Calculated properties

LAK on r²SCAN geometries predicts that an O atom (bonded to 3 Ga; 2.83 Å from the defect) at an O vacancy holding one H (charge +1; as H on metal; the missing O was bonded to 2 Ga and 1 Zn; nearest metals Ga at 1.9 Å, Zn at 2.4 Å, Ga at 2.9 Å, Ga at 3.0 Å and In at 3.5 Å) in amorphous form of InGaZnO4 (remark: such values missed their lab check; a learned potential made the glass) has a quadrupole coupling C_Q of ¹⁷O of 4.44 MHz.
HSE06 predicts that D022 VNi3 in I4/mmm (r2SCAN structure) has a mean Fermi velocity of 5.25 ×10⁵ m/s.
r2SCAN gives an O vacancy near the interface of amorphous ZrO2 on amorphous Al2O3 (0.9 Å into the amorphous Al2O3 from interface 1, at a site bonded to 2 Al + 1 Zr, Fermi level at the VBM of amorphous ZrO2, against O2 molecules) (remark: one site in one model; includes a wider rearrangement of the stack; not converged with the cell's size; not checked against measurements) a formation energy (charge +1) of 3.46 eV and a formation energy (charge 0) of 6.48 eV.
HSE06-D3(BJ) on r²SCAN+rVV10 geometries predicts that a bilayer of MoSSe (Se-Mo-S from the bottom) on WSe2 midway between AbA BcB and AbA CaC stacking (sites lettered from the bottom, anions in capitals, strained to a common lattice) (remark: not checked against measurements) has an electrostatic potential step (vacuum above minus below) of -791.9 mV.
transition-state theory on ωB97M(2)//PBE0-D3(BJ) predicts that the gas-phase reaction TiF4 + H2 → TiHF3 + HF (remark: not checked against measurements; the saddle lies below the separated products) has a log10 of the rate per molecule in s⁻¹ under 100 Pa of the co-reactant (200 °C) of -15.5, a log10 of the rate per molecule in s⁻¹ under 100 Pa of the co-reactant (300 °C) of -12.0 and a log10 of the rate per molecule in s⁻¹ under 100 Pa of the co-reactant (400 °C) of -9.5.
r²SCAN+rVV10 gives a freestanding (001)-oriented Hf0.5Zr0.5O2 thin film 6 cation layers thick, cut from the ferroelectric orthorhombic Pca2_1 phase (polar axis c, Hf and Zr in alternate planes, 1×2 cell, with 3 × (F⁻ added on the positive face and O replaced by F on the negative face) per 53 Å² cell) (remark: not checked against measurements; it may have no barrier to the lower form; only metastable) a change from the bulk in the spacing between cation layers 1 and 2 (counted from the polarization's positive face) of -0.2 %, a change from the bulk in the spacing between cation layers 2 and 3 (counted from the polarization's positive face) of 0.0 %, a change from the bulk in the spacing between cation layers 3 and 4 (counted from the polarization's positive face) of 0.3 %, a change from the bulk in the spacing between cation layers 4 and 5 (counted from the polarization's positive face) of 0.5 % and a change from the bulk in the spacing between cation layers 5 and 6 (counted from the polarization's positive face) of 0.5 %.
harmonic transition-state theory on r²SCAN+rVV10//rev-vdW-DF2 gives CHCHCHC* → CHCHC* + CH* on Ru(0001) (remark: the same calculation in rev-vdW-DF2 missed its lab check on barriers) a log10 of the forward rate constant in s⁻¹ (200 °C) of 4.0, a log10 of the forward rate constant in s⁻¹ (300 °C) of 5.6, a log10 of the forward rate constant in s⁻¹ (400 °C) of 6.7 and a log10 of the backward rate constant in s⁻¹ (300 °C, per site at unit coverages) of 4.1.
PBE0-D3(BJ)//ωB97X-D3(BJ) predicts that the gas-phase reaction Hf(CH3)2Cp2 + SiH(OSiH3)3 → HfH(CH3)2Cp + Si(OSiH3)3(cyclo[CHCHCHCHCH]) (second reactant: a molecular model of a hydride; surface modeled: silica) (remark: not checked against measurements) has a reaction enthalpy at 298 K of 162.2 kJ/mol.
ωB97X-D3(BJ) predicts that gaseous BCl2(dmae) (name: dichloro(2-dimethylaminoethoxy)borane) has a shortest B-Cl distance (center to ligand) of 1.823 Å, a longest B-Cl distance (center to ligand) of 1.868 Å, a B-O distance of 1.415 Å, a B-N distance of 1.664 Å, a Cl-B-Cl angle of 111 degrees and a smallest Cl-B-N angle of 107 degrees.
r²SCAN on r²SCAN+rVV10 geometries gives the adsorbed product of the step O-H* + O-Hf(OH)3* → (O)2Hf(OH)2* + H2O (earlier: HfCl4 binds at O-H and loses Cl as HCl, then H2O replaces the grafted group's Cl with OH, releasing HCl (three times)) on hydroxylated α-Al2O3(0001) termination with 15.3 μ-OH/nm² (coverage 0.73 per nm²) (remark: the product may have lower forms) a shift of the vacuum level by the adsorbate (relative to the adsorbate-free surface) of 0.59 eV.
r²SCAN+rVV10 gives a surface Ni atom (bonded to 5 Si, and to Al of the adsorbate; 0.1 Å below the adsorbate-free surface's top heavy atom) beside reacted AlEt3 (split into C4H10Al (on Ni) and C2H5 (on Si)) on bare NiSi(010), in the setting Pnma, whose b is the shortest axis (coverage 0.89 per nm²) (remark: the thin slab distorts; the surface is metastable, as it has a lower form; other products may be lower) a shortest bond length Ni-Si of 2.27 Å, a longest bond length Ni-Si of 2.57 Å and a bond length Ni-Al (to the adsorbate) of 2.46 Å.
r²SCAN+rVV10 gives the band of the Ge-Si stretch of SiH bonded to two Cl and Ge (mixed with the motion of the slab's own bonds; one mode per cell) at the reacting site after the step SiH2Cl2(g) → SiHCl2* + H* (at the two atoms of one dimer (bare Si and bare Ge)) on clean (2 × 1) Si(001) surface (2.4 nm² cell) (remark: the product may have lower forms) a mean length of the stretching bonds of 2.358 Å, a Cartesian force constant between the bond's two atoms (along the bond) of 9.2 eV/Å² and a share of the named motion in the band of 53 %.
r²SCAN+rVV10 gives a tetragonal KNbO3(001) thin film (space group P4mm) with aluminum (001) top and bottom electrodes shorted together (17 cation planes thick, ending in NbO2, fcc Al strained to fit the film, abrupt single-domain model) (remark: not checked against measurements; sensitive to the k-mesh; carriers spilled into the film in r2SCAN+rVV10, so barriers and fields reflect a pinned band edge, not the interface) an out-of-plane electric field in the film (negative if it opposes the polarization) of 0.1 MV/cm.
scalar-relativistic r²SCAN gives the C–Rb pair (neutral atoms, isolated) (lowest electronic state found, spin-unrestricted) a net number of unpaired spins (0.125 Å apart) of 1, a net number of unpaired spins (0.15 Å apart) of 1, a net number of unpaired spins (0.2 Å apart) of 1, a net number of unpaired spins (0.25 Å apart) of 1, a net number of unpaired spins (0.3 Å apart) of 1 and a net number of unpaired spins (0.35 Å apart) of 1.
B3LYP-D4/C-PCM with no outer waters predicts that aqueous [Zn(C2H5O7P2)(H2O)4]⁻ (octahedral, singlet, ligand bound by 2 phosphoryl O, protonated at alcohol O and phosphoryl O; ligand, in any protonation state: 1-hydroxyethane-1,1-diphosphonate) has a O-H bond length of the most positive H of 0.971 Å, a zero-point energy of 511.6 kJ/mol and a coordination number of Zn of 6.
r²SCAN+rVV10//rev-vdW-DF2 predicts that the reaction CH3CH* + O* → CH2CH* + OH* on Ni(111) (remark: not checked against measurements) has a reaction energy (each species adsorbed separately) of -0.09 eV.
PBEsol gives wurtzite ZnO with Mg on 33.3% of the cation sites ((0001) film at 0% biaxial strain, one quasi-random Zn32Mg16O48 cell) (remark: not checked against measurements) a lattice constant a of 3.245 Å and a lattice constant c of 5.179 Å.
r²SCAN on HSE06 geometries predicts that a vacancy of C next to interstitial H in 4H-SiC in P63mc (4H polytype, charge 0, spin 1/2, on the quasi-cubic site of C, about Cs symmetry, nucleus: Si with 1 H at 1.75 Å and 3 C at 1.87 to 1.90 Å, with the most spin) (remark: the isotropic part lacks core polarization) has an isotropic ²⁹Si hyperfine coupling a of -386 MHz and an axial ²⁹Si hyperfine coupling b (A∥ = a + 2b) of -44.5 MHz.
HSE06 predicts that As on O's site in wurtzite ZnO in P63mc (charge +1, spin 1, about C1 symmetry, nucleus: O with 4 Zn at 1.94 to 2.00 Å, 3.2 Å from the atom with the most spin) has a net p spin on the atom (in its PAW sphere) of 0.061 electrons.
LDA gives rutile-type TiO2 with 2 Ga and 2 Sb substituted on the Ti sublattice per 8-formula-unit cell (lowest arrangement found, stress-free, space group Cmmm, the ideal rutile cell's axes a ≤ b) (remark: not checked against measurements) a lattice constant a of 4.579 Å, a lattice constant b of 4.579 Å, a lattice constant c of 2.967 Å, a volume per formula unit of 31.11 Å³ and a largest deviation of a cell angle from 90° of 0.1 degrees.
PBEsol + dilute-defect thermodynamics gives TiSi in Pnma, #62 (0.2 at.% excess Ti) (remark: the same calculation in r2SCAN missed its lab check on diffusion in compounds; a lower path may exist) an effective activation energy at 300 °C of diffusion by the Si antisite-vacancy pair, formation plus migration (along b) of 12.91 eV.
transition-state theory on rev-vdW-DF2//r²SCAN+rVV10 gives the reaction HfCp(NMe2)3 → C11H22HfN3* + H* (by C-H scission; HfCp(NMe2)3 = (cyclopentadienyl)tris(dimethylamido)hafnium) on clean (110) facet of Mo (1.12 nm² cell, gas at 10 Pa) (remark: this method missed its lab check on sticking probabilities; crowded by its periodic images) a Arrhenius activation energy of the reaction from the adsorbed state (250 °C) of 0.27 eV, a log10 of the rate constant of the reaction from the adsorbed state in s⁻¹ (250 °C) of 10.3, a log10 of the reverse rate constant in s⁻¹ (250 °C) of 2.6 and a log10 of the reaction probability per collision (250 °C) of 0.0.
ωB97M-V//r²SCAN+rVV10 gives the reaction HfCl4 → HfCl3* + Cl* on OH-terminated a-MoO3 (4.1 OH/nm²) as a model for molybdenum native oxide (1.46 nm² cell) (remark: not checked against measurements; one patch of a glass that a learned potential made) a reaction energy (from the separated reactants to the adsorbed products) of -0.94 eV.
r²SCAN with HSE06 band edges gives H on the O site (H_O) in α-quartz GeO2 (remark: the host's gap may be too narrow; the carriers probably lie mostly on the host's atoms; this method missed its lab check) a transition level above valence band (+1/0) of 4.26 eV, a transition level below conduction band (+1/0) of 1.23 eV, a transition level above valence band (0/-1) of 4.53 eV and a transition level below conduction band (0/-1) of 0.96 eV.